DFT results

According to DFT (LDA), a neutral vacancy on the N sublattice (site 3 of 5) in orthorhombic ordered In0.5Ga0.5N in No. 38 (relative to the pure elements, supercell of 32 atoms) (remark: doubtful: it includes the strain energy of another functional's geometry) has a formation energy of 1.98 eV. According to DFT-r2SCAN, Mn4Rh4Co3IrSi4 in P-43m has a theoretical band gap of 0.00 eV. According to MS-PBEl, a (001)-oriented monoclinic AuAg2Sn4 surface in No. 12 (d_slab = 16.6 Å) (remark: doubtful: it includes the strain energy of another functional's geometry) has a surface energy of 0.59 J/m². According to HSE12s, a (110)-oriented tetragonal SrAu2Ge2 surface in No. 129 (d_slab = 6.7 Å) has a theoretical band gap of 0.00 eV. According to DFT-PBEsol, a Si-for-P substitution in orthorhombic InGaPSb in No. 24 (site fraction 1/8) has a substitution energy of 1.16 eV. According to MS0, a (010)-oriented orthorhombic Ag2SnSe3 surface in No. 43 (d_slab = 19.2 Å) has an ionization energy of 5.46 eV. At the DFT-PBEsol level, a (110)-oriented orthorhombic Rb2KOCl surface in No. 63 (d_slab = 7.9 Å) shows a surface energy of 0.23 J/m². At the DFT-PBEsol level, a (10-10)-oriented hexagonal Ag3Sn surface in No. 194 (d_slab = 10.3 Å) (remark: doubtful) shows a density of states within about 0.2 eV of the Fermi level of 0.382 states/eV per atom. At the MACE-MPA-0 (machine-learned potential) level, a neutral vacancy on the Ge sublattice in hexagonal Nb5BGe3 in No. 193 (relative to the pure elements, supercell of 36 atoms) shows a formation energy of 2.89 eV. At the SCAN+rVV10 level, a Mg-for-Ge substitution in LT-TiPtGe (site fraction 1/8) (remark: doubtful: it includes the strain energy of another functional's geometry) shows a substitution energy of 2.05 eV. At the DFT-PBEsol level, triclinic ZrTi2Nb3Ni9 in No. 1 shows a density of states within about 0.4 eV of the Fermi level of 0.925 states/eV per atom and an energy of mixing from Ti2Nb4Ni9 and Zr4Ti2Ni9 in the Cm structure of 3.767 meV/atom. According to PET-OMat-S+D3(BJ) (machine-learned potential), a nanosheet of monoclinic Sb3AsSe6 in No. 11 (layer number N = 1) has a formation energy of -0.10 eV per atom. According to DFT-r2SCAN, monoclinic Ca4MgNbO6 in No. 12 has a density of states within about 0.4 eV of the Fermi level of 0.360 states/eV per atom and an energy of mixing from Mg5NbO6 and Ca5NbO6 in the C2/m structure of 16.96 meV/atom. At the MACE-MPA-0 (machine-learned potential) level, monoclinic IrNiCu2Ag3 in No. 8 shows a shear modulus (Hill average) of 30.36 GPa, a Young's modulus (Hill average) of 84.18 GPa, a highest zone-centre vibration of the computed cell of 218.8 cm⁻¹, an energy of mixing from IrNiCu5 and IrNiAg5 in the Cm structure of 55.65 meV/atom, a Poisson's ratio (Hill average) of 0.387 and a longitudinal speed of sound in a polycrystal of 3.813 km/s. According to DFT-HSE06, a Cu-for-Mn substitution (15-fold site) in hexagonal Mn5Si3 in No. 193 (site fraction 1/20) has a density of states within about 0.4 eV of the Fermi level of 0.326 states/eV per atom, a spin polarisation near the Fermi level of -38.68 % and a largest spin moment on one atom of 3.796 μB. At the r2SCAN+SOC level, a Ga-for-In substitution in hexagonal Ti2InN in No. 194 (site fraction 1/8) shows a substitution energy of -0.31 eV. According to DFT-HSE06, a (11-20)-oriented rhombohedral Cd3Zn2Se2Te3 surface in No. 160 (d_slab = 4.4 Å) has an electron affinity of 3.21 eV. At the DFT-HSE06 level, a (110)-oriented orthorhombic ordered Hf0.5Ti0.5Te2 surface in No. 74 (d_slab = 8.3 Å) (remark: doubtful) shows a theoretical smallest direct gap of 0.328 eV. At the DFT-HSE06 level, the (11-20) surface of Zr4InGeN2 in P-6m2 (6.5 Å film) shows a work function of 3.32 eV. At the DFT-PBEsol level, rhombohedral Zn2HfGeO6 in No. 146 (remark: doubtful) shows a hole mass (harmonic mean over directions) of 1.327 m_e. At the r2SCAN+rVV10 level, a neutral vacancy on the Ru sublattice (site 1 of 2) in monoclinic Sr2Ru3O8 in No. 12 (relative to the pure elements, supercell of 26 atoms) (remark: doubtful: it includes the strain energy of another functional's geometry) shows a formation energy of 3.39 eV. According to r2SCAN+D3(BJ)-ATM, a neutral vacancy on the Y sublattice (next to 4 Bi and 2 Sb) in monoclinic Y4SbBi3 in No. 13 (32 atoms per supercell) has a density of states within about 0.4 eV of the Fermi level of 0.298 states/eV per atom. At the DFT (LDA) level, an Al-for-Pt substitution in cubic RhPtSi in No. 216 (site fraction 1/8) shows a substitution energy of 0.57 eV. At the DFT-HSE06 level, a Ge-for-As substitution in a sheet of AsP (12.5% Ge doping) (remark: doubtful) shows a theoretical widest gap near the Fermi level of 1.189 eV.